Calculated properties

| Formula | Symmetry | Method | ΔE for Cl2 release [eV per molecule] | First-step weight loss due to Cl2 release [%] |
|---|---|---|---|---|
| copper(II) tetrachloroaluminate (CuAl2Cl8) | P2_1/c, #14 | r2SCAN+rVV10 | 2.14 | 5.9 |
| Ca1 Cl6 Pd1 | R3, #146 | r2SCAN+rVV10 | 0.57 | 9.9 |